Relaxed structures from a DFT study of these cases:
- a 2-atom Ta cluster on bare rutile TiO2(110)
- a single Ta adatom on bare rutile TiO2(110)
- a 3-atom Ta cluster on bare rutile TiO2(110)
- a 4-atom Ta cluster on bare rutile TiO2(110)
- a 5-atom Ta cluster on bare rutile TiO2(110)
- a 6-atom Ta cluster on bare rutile TiO2(110)

They can include metastable forms and reference structures, such as a clean host or a free molecule. Learned potentials proposed many of the starting structures, and made any amorphous part.

A slab (H12O78Ta4Ti36, net moment 0.6 μB), relaxed in r2SCAN+rVV10 with the first 54 atoms held:
130
Lattice="10.9719 0 0 3.3121 10.4601 0 0 0 28.6" pbc="T T F"
H 0.693 0.504 2
H 3.074 2.247 2
H 5.455 3.991 2
H 7.836 5.734 2
H 10.216 7.477 2
H 12.597 9.221 2
H 6.2 1.511 2.433
O 2.484 1.582 2.391
O 4.865 3.325 2.391
H 8.581 3.255 2.433
H 10.962 4.998 2.433
O 7.245 5.068 2.391
H 2.371 6.741 2.433
O 9.626 6.812 2.391
H 4.751 8.485 2.433
O 12.007 8.555 2.391
H 7.132 10.228 2.433
O 3.415 10.298 2.391
O 6.676 0.872 3.001
O 9.057 2.615 3.001
O 11.438 4.358 3.001
O 2.846 6.102 3.001
O 5.227 7.845 3.001
O 7.608 9.588 3.001
Ti 0 0 4.27
Ti 5.486 0 4.27
O 9.032 0.152 4.27
O 4.321 1.591 4.27
Ti 2.381 1.743 4.27
Ti 7.867 1.743 4.27
O 11.413 1.895 4.27
O 6.701 3.335 4.27
Ti 4.761 3.487 4.27
Ti 10.247 3.487 4.27
O 2.821 3.639 4.27
O 9.082 5.078 4.27
Ti 1.656 5.23 4.27
Ti 7.142 5.23 4.27
O 5.202 5.382 4.27
O 11.463 6.822 4.27
Ti 4.037 6.973 4.27
Ti 9.523 6.973 4.27
O 7.583 7.125 4.27
O 2.871 8.565 4.27
Ti 6.417 8.717 4.27
Ti 11.903 8.717 4.27
O 9.964 8.869 4.27
O 5.252 10.308 4.27
O 6.676 0.872 5.538
O 9.057 2.615 5.538
O 11.438 4.358 5.538
O 2.846 6.102 5.538
O 5.227 7.845 5.538
O 7.608 9.588 5.538
O 2.4 1.708 6.294
O 4.777 3.485 6.309
O 7.149 5.236 6.315
O 9.533 6.968 6.311
O 11.952 8.704 6.295
O 3.337 10.438 6.305
O 4.75 1.023 7.549
Ti 3.532 2.561 7.469
Ti 9.07 2.607 7.514
O 7.117 2.77 7.548
O 2.411 4.18 7.514
Ti 5.948 4.334 7.468
O 9.502 4.519 7.549
Ti 2.836 6.063 7.511
Ti 8.366 6.104 7.46
O 11.885 6.248 7.547
Ti 5.239 7.835 7.492
Ti 10.801 7.886 7.468
O 9.582 9.43 7.513
Ti 7.657 9.59 7.505
O 8.629 0.715 7.573
Ti 1.171 0.831 7.565
Ti 6.692 0.867 7.556
O 11.008 2.457 7.567
Ti 11.445 4.349 7.56
O 4.797 5.929 7.577
O 7.194 7.682 7.583
O 3.302 7.96 7.618
Ti 13.151 9.604 7.586
O 5.71 9.723 7.612
O 2.408 1.78 8.828
O 11.876 8.709 8.834
O 3.359 10.419 8.804
O 4.785 3.498 8.873
O 7.149 5.222 8.868
O 9.523 6.965 8.875
O 9.024 2.675 9.528
O 6.644 0.882 9.593
O 11.436 4.402 9.589
O 2.742 5.901 9.58
O 5.288 7.773 9.579
O 7.842 9.628 9.574
Ti 6.613 8.703 10.545
Ti 3.99 6.804 10.564
O 9.082 0.124 10.736
Ti 2.534 1.843 10.713
Ti 7.795 1.785 10.711
O 11.45 1.859 10.738
Ti 4.856 3.54 10.665
Ti 10.24 3.59 10.717
Ti 7.106 5.207 10.658
Ti 9.491 6.921 10.652
O 2.831 8.393 10.712
Ti 11.79 8.631 10.746
O 5.464 10.306 10.709
Ti 3.446 10.32 10.833
O 4.416 1.638 11.048
O 11.37 6.755 11.047
O 7.587 7.103 11.05
Ti 5.528 0.004 11.122
O 6.759 3.342 11.105
O 2.918 3.664 11.089
O 9.062 5.071 11.05
Ti 1.671 5.194 11.128
O 5.231 5.429 11.12
O 9.913 8.767 11.077
O 9.299 2.3 12.14
O 7.028 0.71 12.166
O 11.467 3.983 12.177
O 2.757 6.357 12.22
O 7.416 9.699 12.212
Ta 9.137 0.242 12.711
Ta 11.297 1.838 12.712
Ta 3.159 8.316 12.746
Ta 5.455 9.963 12.745
O 4.575 8.779 13.976

A slab (H12O78Ta4Ti36, net moment 2.1 μB), relaxed in PBEsol with the first 54 atoms held:
130
Lattice="10.9719 0 0 3.3121 10.4601 0 0 0 28.6" pbc="T T F"
H 0.693 0.504 2
H 3.074 2.247 2
H 5.455 3.991 2
H 7.836 5.734 2
H 10.216 7.477 2
H 12.597 9.221 2
H 6.2 1.511 2.433
O 2.484 1.582 2.391
O 4.865 3.325 2.391
H 8.581 3.255 2.433
H 10.962 4.998 2.433
O 7.245 5.068 2.391
H 2.371 6.741 2.433
O 9.626 6.812 2.391
H 4.751 8.485 2.433
O 12.007 8.555 2.391
H 7.132 10.228 2.433
O 3.415 10.298 2.391
O 6.676 0.872 3.001
O 9.057 2.615 3.001
O 11.438 4.358 3.001
O 2.846 6.102 3.001
O 5.227 7.845 3.001
O 7.608 9.588 3.001
Ti 0 0 4.27
Ti 5.486 0 4.27
O 9.032 0.152 4.27
O 4.321 1.591 4.27
Ti 2.381 1.743 4.27
Ti 7.867 1.743 4.27
O 11.413 1.895 4.27
O 6.701 3.335 4.27
Ti 4.761 3.487 4.27
Ti 10.247 3.487 4.27
O 2.821 3.639 4.27
O 9.082 5.078 4.27
Ti 1.656 5.23 4.27
Ti 7.142 5.23 4.27
O 5.202 5.382 4.27
O 11.463 6.822 4.27
Ti 4.037 6.973 4.27
Ti 9.523 6.973 4.27
O 7.583 7.125 4.27
O 2.871 8.565 4.27
Ti 6.417 8.717 4.27
Ti 11.903 8.717 4.27
O 9.964 8.869 4.27
O 5.252 10.308 4.27
O 6.676 0.872 5.538
O 9.057 2.615 5.538
O 11.438 4.358 5.538
O 2.846 6.102 5.538
O 5.227 7.845 5.538
O 7.608 9.588 5.538
O 2.4 1.732 6.315
O 4.793 3.485 6.315
O 7.176 5.23 6.299
O 9.544 6.964 6.299
O 11.91 8.697 6.3
O 3.32 10.442 6.315
Ti 1.178 0.845 7.438
Ti 3.618 2.632 7.437
O 8.623 0.701 7.545
O 4.748 1.041 7.545
O 11.012 2.431 7.537
Ti 9.069 2.588 7.548
O 2.442 4.189 7.535
Ti 11.451 4.35 7.508
Ti 6.052 4.416 7.496
O 4.814 5.945 7.545
Ti 5.219 7.846 7.548
Ti 13.026 9.524 7.496
Ti 7.62 9.581 7.508
O 5.659 9.742 7.547
Ti 6.686 0.886 7.551
O 7.137 2.772 7.555
O 9.516 4.485 7.591
Ti 2.877 6.088 7.551
Ti 8.388 6.125 7.564
O 11.908 6.236 7.592
O 7.165 7.695 7.58
Ti 10.693 7.812 7.568
O 3.288 7.986 7.555
O 9.557 9.447 7.58
O 9.537 6.969 8.788
O 0.027 0.004 8.878
O 2.395 1.738 8.873
O 4.762 3.472 8.877
O 7.137 5.21 8.851
O 11.938 8.727 8.852
O 11.541 4.23 9.505
O 7.539 9.696 9.506
O 6.697 0.982 9.598
O 9.065 2.488 9.599
O 2.978 6.059 9.598
O 5.128 7.864 9.599
Ti 0.041 0.011 10.648
Ti 2.396 1.736 10.637
Ti 4.751 3.461 10.647
Ti 5.478 0.117 10.685
Ti 10.289 3.356 10.677
O 9.108 5.011 10.704
Ti 1.783 5.162 10.687
O 11.532 6.785 10.704
O 7.545 7.146 10.705
Ti 6.324 8.77 10.678
O 9.968 8.92 10.705
Ti 7.057 5.148 10.78
Ti 9.538 6.966 10.785
Ti 12.021 8.783 10.781
O 9.137 0.187 11.063
O 4.291 1.592 11.059
Ti 7.883 1.738 11.124
O 11.473 1.879 11.061
O 6.626 3.285 11.063
O 2.831 3.585 11.063
O 5.151 5.301 11.067
Ti 4.055 6.964 11.124
O 2.955 8.629 11.06
O 5.274 10.345 11.06
O 11.268 4.601 12.1
O 7.806 9.329 12.1
O 6.746 0.557 12.155
O 9.014 2.916 12.155
O 2.586 6.24 12.156
O 5.519 7.69 12.155
Ta 9.258 5.037 12.699
Ta 11.458 6.65 12.7
Ta 7.617 7.281 12.7
Ta 9.817 8.891 12.7

A slab (H12O78Ta4Ti36, net moment 2.1 μB), relaxed in rev-vdW-DF2 with the first 54 atoms held:
130
Lattice="10.9719 0 0 3.3121 10.4601 0 0 0 28.6" pbc="T T F"
H 0.693 0.504 2
H 3.074 2.247 2
H 5.455 3.991 2
H 7.836 5.734 2
H 10.216 7.477 2
H 12.597 9.221 2
H 6.2 1.511 2.433
O 2.484 1.582 2.391
O 4.865 3.325 2.391
H 8.581 3.255 2.433
H 10.962 4.998 2.433
O 7.245 5.068 2.391
H 2.371 6.741 2.433
O 9.626 6.812 2.391
H 4.751 8.485 2.433
O 12.007 8.555 2.391
H 7.132 10.228 2.433
O 3.415 10.298 2.391
O 6.676 0.872 3.001
O 9.057 2.615 3.001
O 11.438 4.358 3.001
O 2.846 6.102 3.001
O 5.227 7.845 3.001
O 7.608 9.588 3.001
Ti 0 0 4.27
Ti 5.486 0 4.27
O 9.032 0.152 4.27
O 4.321 1.591 4.27
Ti 2.381 1.743 4.27
Ti 7.867 1.743 4.27
O 11.413 1.895 4.27
O 6.701 3.335 4.27
Ti 4.761 3.487 4.27
Ti 10.247 3.487 4.27
O 2.821 3.639 4.27
O 9.082 5.078 4.27
Ti 1.656 5.23 4.27
Ti 7.142 5.23 4.27
O 5.202 5.382 4.27
O 11.463 6.822 4.27
Ti 4.037 6.973 4.27
Ti 9.523 6.973 4.27
O 7.583 7.125 4.27
O 2.871 8.565 4.27
Ti 6.417 8.717 4.27
Ti 11.903 8.717 4.27
O 9.964 8.869 4.27
O 5.252 10.308 4.27
O 6.676 0.872 5.538
O 9.057 2.615 5.538
O 11.438 4.358 5.538
O 2.846 6.102 5.538
O 5.227 7.845 5.538
O 7.608 9.588 5.538
O 2.402 1.729 6.325
O 4.794 3.482 6.325
O 7.179 5.228 6.312
O 9.545 6.962 6.316
O 11.912 8.694 6.314
O 3.322 10.438 6.327
Ti 1.181 0.841 7.46
Ti 3.621 2.628 7.46
Ti 11.454 4.346 7.519
Ti 6.054 4.411 7.515
Ti 13.03 9.519 7.517
Ti 7.621 9.579 7.519
O 8.628 0.698 7.565
Ti 6.69 0.879 7.577
O 4.748 1.037 7.565
O 11.015 2.429 7.552
Ti 9.071 2.587 7.574
O 7.136 2.77 7.578
O 2.443 4.185 7.55
O 9.517 4.486 7.613
O 4.815 5.939 7.564
Ti 2.878 6.086 7.58
Ti 8.392 6.122 7.594
O 11.907 6.236 7.613
O 7.17 7.69 7.598
Ti 5.224 7.839 7.577
Ti 10.693 7.808 7.598
O 3.29 7.986 7.581
O 9.56 9.441 7.599
O 5.662 9.74 7.568
O 9.538 6.967 8.835
O 0.03 0.006 8.913
O 2.396 1.738 8.911
O 4.761 3.47 8.911
O 7.139 5.211 8.887
O 11.936 8.724 8.888
O 11.545 4.228 9.537
O 7.544 9.688 9.537
O 6.696 0.966 9.628
O 9.074 2.492 9.631
O 2.97 6.051 9.631
O 5.145 7.857 9.631
Ti 0.042 0.008 10.691
Ti 5.479 0.108 10.725
Ti 2.398 1.732 10.686
Ti 10.295 3.359 10.718
Ti 4.754 3.456 10.69
Ti 1.782 5.157 10.735
Ti 6.334 8.764 10.724
O 9.109 5.003 10.773
Ti 7.062 5.146 10.823
O 11.538 6.78 10.775
O 7.545 7.14 10.777
Ti 12.02 8.773 10.825
O 9.973 8.92 10.775
Ti 9.541 6.962 10.857
O 9.137 0.182 11.11
O 4.297 1.586 11.111
O 11.473 1.877 11.12
O 6.633 3.28 11.105
O 2.833 3.582 11.122
O 5.155 5.298 11.113
O 2.959 8.621 11.099
O 5.276 10.338 11.112
Ti 7.888 1.734 11.19
Ti 4.06 6.96 11.19
O 6.743 0.575 12.221
O 9.022 2.891 12.221
O 11.277 4.588 12.16
O 2.606 6.226 12.223
O 5.506 7.696 12.222
O 7.804 9.334 12.16
Ta 9.261 5.024 12.789
Ta 11.462 6.645 12.791
Ta 7.62 7.278 12.792
Ta 9.821 8.897 12.789

A slab (H12O78Ta4Ti36, net moment 1.5 μB), relaxed in PBEsol with the first 54 atoms held:
130
Lattice="10.9719 0 0 3.3121 10.4601 0 0 0 28.6" pbc="T T F"
H 0.693 0.504 2
H 3.074 2.247 2
H 5.455 3.991 2
H 7.836 5.734 2
H 10.216 7.477 2
H 12.597 9.221 2
H 6.2 1.511 2.433
O 2.484 1.582 2.391
O 4.865 3.325 2.391
H 8.581 3.255 2.433
H 10.962 4.998 2.433
O 7.245 5.068 2.391
H 2.371 6.741 2.433
O 9.626 6.812 2.391
H 4.751 8.485 2.433
O 12.007 8.555 2.391
H 7.132 10.228 2.433
O 3.415 10.298 2.391
O 6.676 0.872 3.001
O 9.057 2.615 3.001
O 11.438 4.358 3.001
O 2.846 6.102 3.001
O 5.227 7.845 3.001
O 7.608 9.588 3.001
Ti 0 0 4.27
Ti 5.486 0 4.27
O 9.032 0.152 4.27
O 4.321 1.591 4.27
Ti 2.381 1.743 4.27
Ti 7.867 1.743 4.27
O 11.413 1.895 4.27
O 6.701 3.335 4.27
Ti 4.761 3.487 4.27
Ti 10.247 3.487 4.27
O 2.821 3.639 4.27
O 9.082 5.078 4.27
Ti 1.656 5.23 4.27
Ti 7.142 5.23 4.27
O 5.202 5.382 4.27
O 11.463 6.822 4.27
Ti 4.037 6.973 4.27
Ti 9.523 6.973 4.27
O 7.583 7.125 4.27
O 2.871 8.565 4.27
Ti 6.417 8.717 4.27
Ti 11.903 8.717 4.27
O 9.964 8.869 4.27
O 5.252 10.308 4.27
O 6.676 0.872 5.538
O 9.057 2.615 5.538
O 11.438 4.358 5.538
O 2.846 6.102 5.538
O 5.227 7.845 5.538
O 7.608 9.588 5.538
O 2.397 1.73 6.321
O 4.787 3.48 6.313
O 7.17 5.222 6.298
O 9.534 6.952 6.285
O 11.927 8.709 6.308
O 3.338 10.454 6.323
Ti 13.099 9.558 7.449
Ti 1.221 0.849 7.488
Ti 3.617 2.612 7.451
Ti 11.473 4.345 7.518
Ti 6.026 4.376 7.471
Ti 10.694 7.792 7.464
O 9.567 9.425 7.549
Ti 7.642 9.582 7.519
O 8.634 0.692 7.563
O 4.749 1.031 7.567
O 11.024 2.44 7.574
Ti 9.064 2.584 7.562
O 7.125 2.76 7.597
O 2.435 4.192 7.557
O 9.514 4.496 7.586
O 4.8 5.935 7.586
Ti 8.372 6.09 7.552
O 11.891 6.251 7.561
O 7.176 7.687 7.573
Ti 5.229 7.817 7.562
O 3.284 7.999 7.572
O 5.672 9.749 7.585
Ti 6.694 0.852 7.738
Ti 2.855 6.09 7.739
O 7.147 5.218 8.811
O 9.563 6.988 8.778
O 2.405 1.745 8.874
O 4.75 3.462 8.867
O 11.921 8.713 8.87
O 3.323 10.451 8.876
O 11.547 4.355 9.537
O 7.661 9.659 9.536
O 6.699 0.811 9.639
O 9.071 2.505 9.566
O 2.82 6.109 9.639
O 5.151 7.859 9.565
Ti 4.724 3.439 10.644
Ti 10.386 3.399 10.587
Ti 6.396 8.846 10.587
Ti 12.003 8.769 10.642
Ti 2.42 1.752 10.656
O 9.086 5.019 10.683
Ti 7.035 5.13 10.688
Ti 9.51 6.942 10.699
O 7.549 7.118 10.684
Ti 3.333 10.455 10.655
O 11.464 1.862 11.011
O 6.638 3.302 10.962
O 5.173 5.302 10.967
O 5.256 10.339 11.007
O 9.115 0.16 11.088
O 4.295 1.572 11.061
Ti 7.908 1.767 11.102
O 2.817 3.592 11.065
Ti 1.698 5.275 11.078
Ti 4.092 6.977 11.102
O 2.926 8.613 11.083
Ti 8.874 10.459 11.078
O 11.548 6.944 11.203
O 10.127 8.884 11.207
O 9.018 2.885 12.143
O 11.187 4.462 12.069
O 5.493 7.699 12.141
O 7.652 9.291 12.068
O 6.698 0.902 12.178
O 2.902 6.086 12.178
Ta 9.208 4.911 12.727
Ta 7.482 7.268 12.726
Ta 10.133 7.399 13.008
Ta 8.806 6.426 14.943

A slab (H12O78Ta4Ti36, net moment 1.5 μB), relaxed in rev-vdW-DF2 with the first 54 atoms held:
130
Lattice="10.9719 0 0 3.3121 10.4601 0 0 0 28.6" pbc="T T F"
H 0.693 0.504 2
H 3.074 2.247 2
H 5.455 3.991 2
H 7.836 5.734 2
H 10.216 7.477 2
H 12.597 9.221 2
H 6.2 1.511 2.433
O 2.484 1.582 2.391
O 4.865 3.325 2.391
H 8.581 3.255 2.433
H 10.962 4.998 2.433
O 7.245 5.068 2.391
H 2.371 6.741 2.433
O 9.626 6.812 2.391
H 4.751 8.485 2.433
O 12.007 8.555 2.391
H 7.132 10.228 2.433
O 3.415 10.298 2.391
O 6.676 0.872 3.001
O 9.057 2.615 3.001
O 11.438 4.358 3.001
O 2.846 6.102 3.001
O 5.227 7.845 3.001
O 7.608 9.588 3.001
Ti 0 0 4.27
Ti 5.486 0 4.27
O 9.032 0.152 4.27
O 4.321 1.591 4.27
Ti 2.381 1.743 4.27
Ti 7.867 1.743 4.27
O 11.413 1.895 4.27
O 6.701 3.335 4.27
Ti 4.761 3.487 4.27
Ti 10.247 3.487 4.27
O 2.821 3.639 4.27
O 9.082 5.078 4.27
Ti 1.656 5.23 4.27
Ti 7.142 5.23 4.27
O 5.202 5.382 4.27
O 11.463 6.822 4.27
Ti 4.037 6.973 4.27
Ti 9.523 6.973 4.27
O 7.583 7.125 4.27
O 2.871 8.565 4.27
Ti 6.417 8.717 4.27
Ti 11.903 8.717 4.27
O 9.964 8.869 4.27
O 5.252 10.308 4.27
O 6.676 0.872 5.538
O 9.057 2.615 5.538
O 11.438 4.358 5.538
O 2.846 6.102 5.538
O 5.227 7.845 5.538
O 7.608 9.588 5.538
O 2.397 1.727 6.333
O 4.788 3.479 6.326
O 7.17 5.223 6.314
O 9.536 6.954 6.302
O 11.928 8.707 6.32
O 3.338 10.452 6.333
Ti 1.208 0.87 7.511
Ti 3.607 2.627 7.475
Ti 6.017 4.389 7.494
Ti 11.463 4.36 7.53
Ti 10.684 7.805 7.492
Ti 7.631 9.596 7.53
Ti 13.09 9.571 7.468
O 8.635 0.691 7.583
O 4.75 1.031 7.593
O 11.024 2.439 7.588
Ti 9.053 2.597 7.581
O 7.124 2.759 7.622
O 2.436 4.189 7.579
O 9.514 4.497 7.606
O 4.801 5.932 7.609
Ti 8.358 6.11 7.583
O 11.893 6.25 7.586
O 7.178 7.685 7.593
Ti 5.221 7.829 7.58
O 3.284 7.996 7.596
O 9.569 9.424 7.572
O 5.673 9.747 7.603
Ti 6.69 0.854 7.79
Ti 2.854 6.095 7.79
O 9.563 6.987 8.823
O 2.402 1.742 8.909
O 4.749 3.461 8.902
O 7.151 5.219 8.85
O 11.922 8.713 8.901
O 3.323 10.451 8.911
O 9.074 2.51 9.604
O 11.539 4.354 9.574
O 5.157 7.856 9.605
O 7.662 9.651 9.575
O 6.701 0.809 9.687
O 2.822 6.107 9.688
Ti 10.378 3.405 10.629
Ti 6.402 8.834 10.627
Ti 2.416 1.746 10.701
Ti 4.727 3.438 10.687
Ti 7.04 5.13 10.741
Ti 11.996 8.761 10.681
Ti 3.339 10.457 10.7
O 9.089 5.018 10.751
Ti 9.521 6.947 10.761
O 7.551 7.118 10.753
O 6.643 3.296 11.012
O 5.172 5.306 11.018
O 9.114 0.157 11.134
O 4.295 1.568 11.114
O 11.461 1.862 11.069
O 2.815 3.59 11.118
Ti 1.698 5.263 11.143
O 2.924 8.61 11.129
O 5.258 10.332 11.062
Ti 8.866 10.457 11.142
Ti 7.911 1.758 11.173
O 11.545 6.935 11.233
Ti 4.089 6.98 11.173
O 10.121 8.881 11.241
O 11.196 4.46 12.14
O 7.653 9.296 12.139
O 9.018 2.873 12.218
O 5.484 7.7 12.217
O 6.695 0.896 12.257
O 2.896 6.084 12.258
Ta 9.211 4.908 12.818
Ta 7.482 7.268 12.817
Ta 10.138 7.4 13.12
Ta 8.791 6.414 15.055

A slab (H12O78Ta5Ti36, net moment 1.7 μB), relaxed in r2SCAN+rVV10 with the first 54 atoms held:
131
Lattice="10.9719 0 0 3.3121 10.4601 0 0 0 28.6" pbc="T T F"
H 0.693 0.504 2
H 3.074 2.247 2
H 5.455 3.991 2
H 7.836 5.734 2
H 10.216 7.477 2
H 12.597 9.221 2
H 6.2 1.511 2.433
O 2.484 1.582 2.391
O 4.865 3.325 2.391
H 8.581 3.255 2.433
H 10.962 4.998 2.433
O 7.245 5.068 2.391
H 2.371 6.741 2.433
O 9.626 6.812 2.391
H 4.751 8.485 2.433
O 12.007 8.555 2.391
H 7.132 10.228 2.433
O 3.415 10.298 2.391
O 6.676 0.872 3.001
O 9.057 2.615 3.001
O 11.438 4.358 3.001
O 2.846 6.102 3.001
O 5.227 7.845 3.001
O 7.608 9.588 3.001
Ti 0 0 4.27
Ti 5.486 0 4.27
O 9.032 0.152 4.27
O 4.321 1.591 4.27
Ti 2.381 1.743 4.27
Ti 7.867 1.743 4.27
O 11.413 1.895 4.27
O 6.701 3.335 4.27
Ti 4.761 3.487 4.27
Ti 10.247 3.487 4.27
O 2.821 3.639 4.27
O 9.082 5.078 4.27
Ti 1.656 5.23 4.27
Ti 7.142 5.23 4.27
O 5.202 5.382 4.27
O 11.463 6.822 4.27
Ti 4.037 6.973 4.27
Ti 9.523 6.973 4.27
O 7.583 7.125 4.27
O 2.871 8.565 4.27
Ti 6.417 8.717 4.27
Ti 11.903 8.717 4.27
O 9.964 8.869 4.27
O 5.252 10.308 4.27
O 6.676 0.872 5.538
O 9.057 2.615 5.538
O 11.438 4.358 5.538
O 2.846 6.102 5.538
O 5.227 7.845 5.538
O 7.608 9.588 5.538
O 2.387 1.718 6.291
O 4.786 3.469 6.31
O 7.166 5.213 6.309
O 9.554 6.966 6.311
O 11.933 8.704 6.297
O 3.336 10.453 6.296
Ti 5.951 4.336 7.444
Ti 8.379 6.116 7.449
Ti 3.511 2.546 7.495
Ti 9.078 2.613 7.493
O 2.417 4.197 7.523
O 9.519 4.515 7.53
O 4.806 5.926 7.525
O 7.198 7.675 7.53
Ti 5.22 7.838 7.523
Ti 10.81 7.884 7.507
O 9.568 9.427 7.541
Ti 7.642 9.556 7.542
Ti 13.144 9.617 7.542
O 8.62 0.727 7.578
Ti 1.193 0.844 7.583
Ti 6.665 0.869 7.566
O 4.742 1.006 7.554
O 10.994 2.466 7.574
O 7.116 2.762 7.561
Ti 11.453 4.362 7.558
Ti 2.869 6.067 7.56
O 11.899 6.242 7.564
O 3.308 7.969 7.565
O 5.699 9.721 7.586
O 2.393 1.798 8.822
O 11.9 8.696 8.831
O 3.328 10.439 8.783
O 4.759 3.506 8.862
O 7.175 5.216 8.862
O 9.526 6.934 8.867
O 9.02 2.747 9.526
O 5.307 7.706 9.507
O 6.596 0.883 9.562
O 11.489 4.386 9.596
O 2.89 5.986 9.582
O 7.709 9.52 9.572
Ti 7.801 1.814 10.628
Ti 4.834 3.463 10.637
O 8.956 0.138 10.679
Ti 7.23 5.215 10.654
Ti 9.475 6.904 10.665
Ti 6.508 8.591 10.653
O 5.309 10.239 10.701
Ti 2.403 1.721 10.823
O 11.35 1.908 10.776
Ti 10.284 3.572 10.764
Ti 4.101 6.784 10.828
O 2.883 8.48 10.764
Ti 11.802 8.623 10.771
Ti 3.301 10.404 10.777
O 4.404 1.64 11.024
O 6.709 3.321 11.044
Ti 1.696 5.321 11.01
O 9.909 8.784 11.012
O 5.299 5.336 11.081
O 11.405 6.753 11.099
O 7.583 7.081 11.105
Ti 8.758 10.425 11.084
O 9.118 5.029 11.18
O 3.025 3.73 11.325
O 9.139 2.236 12.133
O 5.082 8.082 12.124
O 7.368 9.71 12.142
O 6.86 0.673 12.167
O 2.865 6.451 12.24
O 11.633 3.947 12.334
Ta 8.788 0.176 12.691
Ta 5.316 10.164 12.728
Ta 11.074 1.631 12.822
Ta 3.078 8.619 12.766
Ta 2.218 3.026 13.112

A slab (H12O78Ta5Ti36, net moment 1 μB), relaxed in r2SCAN+rVV10 with the first 54 atoms held:
131
Lattice="10.9719 0 0 3.3121 10.4601 0 0 0 28.6" pbc="T T F"
H 0.693 0.504 2
H 3.074 2.247 2
H 5.455 3.991 2
H 7.836 5.734 2
H 10.216 7.477 2
H 12.597 9.221 2
H 6.2 1.511 2.433
O 2.484 1.582 2.391
O 4.865 3.325 2.391
H 8.581 3.255 2.433
H 10.962 4.998 2.433
O 7.245 5.068 2.391
H 2.371 6.741 2.433
O 9.626 6.812 2.391
H 4.751 8.485 2.433
O 12.007 8.555 2.391
H 7.132 10.228 2.433
O 3.415 10.298 2.391
O 6.676 0.872 3.001
O 9.057 2.615 3.001
O 11.438 4.358 3.001
O 2.846 6.102 3.001
O 5.227 7.845 3.001
O 7.608 9.588 3.001
Ti 0 0 4.27
Ti 5.486 0 4.27
O 9.032 0.152 4.27
O 4.321 1.591 4.27
Ti 2.381 1.743 4.27
Ti 7.867 1.743 4.27
O 11.413 1.895 4.27
O 6.701 3.335 4.27
Ti 4.761 3.487 4.27
Ti 10.247 3.487 4.27
O 2.821 3.639 4.27
O 9.082 5.078 4.27
Ti 1.656 5.23 4.27
Ti 7.142 5.23 4.27
O 5.202 5.382 4.27
O 11.463 6.822 4.27
Ti 4.037 6.973 4.27
Ti 9.523 6.973 4.27
O 7.583 7.125 4.27
O 2.871 8.565 4.27
Ti 6.417 8.717 4.27
Ti 11.903 8.717 4.27
O 9.964 8.869 4.27
O 5.252 10.308 4.27
O 6.676 0.872 5.538
O 9.057 2.615 5.538
O 11.438 4.358 5.538
O 2.846 6.102 5.538
O 5.227 7.845 5.538
O 7.608 9.588 5.538
O 2.416 1.741 6.295
O 4.782 3.475 6.299
O 7.149 5.207 6.295
O 9.535 6.952 6.31
O 11.924 8.704 6.31
O 3.34 10.457 6.309
Ti 10.704 7.823 7.443
Ti 13.141 9.592 7.442
O 8.64 0.704 7.534
Ti 1.289 0.908 7.479
Ti 6.705 0.875 7.507
O 11.019 2.461 7.541
Ti 2.848 6.077 7.507
Ti 8.269 6.051 7.478
O 11.883 6.25 7.548
O 7.175 7.676 7.541
O 3.302 8.005 7.546
O 9.561 9.41 7.533
O 4.756 0.996 7.585
Ti 3.641 2.62 7.564
Ti 9.09 2.607 7.57
O 7.146 2.742 7.586
O 2.406 4.212 7.572
Ti 5.92 4.336 7.567
Ti 11.431 4.348 7.569
O 9.504 4.493 7.555
O 4.796 5.959 7.572
Ti 5.23 7.857 7.571
Ti 7.633 9.56 7.569
O 5.688 9.74 7.555
O 2.379 1.728 8.834
O 4.776 3.481 8.792
O 7.172 5.234 8.835
O 9.549 6.974 8.863
O 11.917 8.71 8.861
O 3.314 10.447 8.863
O 6.761 0.766 9.514
O 2.799 6.178 9.514
O 9.169 2.562 9.583
O 11.362 4.382 9.583
O 5.238 7.933 9.583
O 7.633 9.472 9.583
Ti 9.574 6.987 10.642
Ti 11.919 8.706 10.637
Ti 14.266 10.425 10.641
O 4.325 1.508 10.743
Ti 2.28 1.645 10.744
Ti 7.981 1.677 10.704
O 6.79 3.312 10.743
O 2.768 3.638 10.746
Ti 7.278 5.305 10.745
Ti 12.546 5.272 10.702
O 5.233 5.441 10.747
Ti 4.03 7.072 10.706
Ti 8.838 10.338 10.704
Ti 4.779 3.475 10.814
O 11.364 1.821 11.043
O 9.166 5.128 11.037
O 11.491 6.849 11.046
O 7.68 7.156 11.043
O 2.848 8.557 11.046
O 5.189 10.253 11.037
O 9.039 0.101 11.052
Ti 10.265 3.475 11.147
Ti 6.434 8.705 11.143
O 10.02 8.854 11.052
O 6.511 1.106 12.111
O 3.046 5.845 12.112
O 8.851 2.715 12.153
O 11.678 4.236 12.153
O 5.283 7.588 12.152
O 7.584 9.824 12.152
Ta 4.489 1.58 12.778
Ta 6.672 3.177 12.779
Ta 2.886 3.773 12.778
Ta 5.068 5.369 12.778
Ta 4.785 3.465 14.766
